Simulation summary

trigonal FeCo2 (P-3m1, no. 164) by PBEsol => lattice parameter a 3.939 Å, c 4.832 Å, theoretical density 8.887 g/cm^3, mean nearest-neighbour (NN) spacing 2.400 Å, minimum distance between any two atoms 2.392 Å
monoclinic Zr5SnSb2 (C2/c, no. 15) by HISS => near-Fermi-level density of states (DOS, window half-width ≈ 0.4 eV) 0.569 states/eV per atom
rhombohedral Y2Sc4AlN7 (R-3m, no. 166), neutral antisite Y on the Sc sublattice (Y_Sc) (site 1 of 2), pure-element reservoirs, 42-atom supercell by PET-OMAD-S (machine-learned potential) => E_form 0.83 eV
trigonal NiAu2Sb6 (P-31m, no. 162) by r2SCAN => near-Fermi-level density of states (DOS, window half-width ≈ 0.4 eV) 0.412 states/eV per atom
In3GaAl3N7 (Cm), Y substituting for In (site 1 of 3), 1 in 6 by DD-PBE0 => computed widest DOS gap near the Fermi level E_F 2.427 eV, computed HOMO-LUMO gap 2.427 eV
tetragonal CaMgZn2Al (I-4m2, no. 119) by SevenNet-l3i5 (machine-learned potential) => bulk modulus B_0 47 GPa
tetragonal Ru3Mo3Ni2 (P4mm, no. 99) by PBEsol => near-Fermi-level density of states (DOS, window half-width ≈ 0.4 eV) 0.863 states/eV per atom
tetragonal ordered In0.5Ga0.5Bi (I-42d, no. 122), (110)-oriented surface, film thickness 6.9 Å by PET-MAD-S 1.6 (machine-learned potential) => surface energy 0.39 J m⁻²
orthorhombic Cs2Ni3S4 (Fmmm, no. 69), (110)-oriented surface, film thickness 5.0 Å by HSE06 (remark: doubtful: the cells may differ in a second way, such as a distortion that only some of them made, so their differences needn't come from the stated change) => computed band gap 1.45 eV
orthorhombic ordered Mg0.75Zn0.25O (Imm2, no. 44) by HSE06 => computed widest DOS gap near the Fermi level E_F 3.909 eV, computed HOMO-LUMO gap 3.909 eV
AuAgIn (I4mm) by r2SCAN+SOC (remark: doubtful: it includes the strain energy of another functional's geometry) => enthalpy of formation -0.13 eV/atom
La6AgIn5, (010)-oriented film, ~8 Å slab cut parallel to {110} of the cubic parent structure, with Sn occupying the outermost In sites by PBEsol => electron work function 3.43 eV
Ti5Ru3 (P4/mmm), (110) surface, 6.5 Å film by r2SCAN => mean nearest-neighbour (NN) spacing 2.563 Å, z_max − z_min of the slab's atomic positions 4.345 Å, minimum distance between any two atoms 2.539 Å
ZrWO4 (I41/amd) by PBEsol => near-Fermi-level density of states (DOS, window half-width ≈ 0.4 eV) 0.662 states/eV per atom, Voigt–Reuss–Hill shear modulus 97.22 GPa, E_Hill 262.1 GPa, C11 462.4 GPa, C12 197.9 GPa, C13 186.6 GPa
orthorhombic ordered Sr0.5Ca2.5V2O7 (Amm2, no. 38) by r2SCAN => mean interatomic distance between calcium and its 9 nearest neighbouring atoms 2.606 Å
monoclinic SbTeI (C2/m, no. 12) by HSE06+D3(BJ) => computed widest DOS gap near the Fermi level E_F 1.190 eV, computed HOMO-LUMO gap 1.190 eV; vs experimental value: SbTeI (phase not stated): optical gap 1.28 eV (in the basal plane, light polarised E perpendicular to c)
YRhAl5 (P4/mmm), neutral Al-on-Y antisite, 56-atom cell by LDA => near-Fermi-level density of states (DOS, window half-width ≈ 0.4 eV) 0.301 states/eV per atom
tetragonal Ir4Ni (I4/m, no. 87), (100)-oriented surface, film thickness 8.9 Å by vdW-DF-cx => electron work function 5.17 eV
ordered Mg0.2Cd0.2Zn0.6Te, (010)-oriented film, approximately 9 Å thick, indexed in the ordered unit cell, with Se on the outermost Te sites by HSE06 => computed band gap 2.52 eV
In2O3 (R-3), (11-20) surface, 8.3 Å film by r2SCAN => surface energy 1.32 J m⁻²
monoclinic CeRuSn (C2/m, no. 12), (001)-oriented surface, film thickness 19.2 Å by PBEsol => surface energy 1.32 J m⁻²
monoclinic Ge2Si (C2, no. 5), (001)-oriented surface, hydrogen-terminated film, 12.1 Å thick by r2SCAN => excess energy per unit surface area vs. the bulk and free H2 molecules 0.272 J m⁻²
tetragonal Mg2Sc2Au2AgZn (P-4m2, no. 115) by mBEEF => near-Fermi-level density of states (DOS, window half-width ≈ 0.4 eV) 0.491 states/eV per atom
tetragonal Al2MoO6 (P4_2/mnm, no. 136), (100)-oriented surface, film thickness 9.0 Å by optB86b-vdW => ionization potential 7.47 eV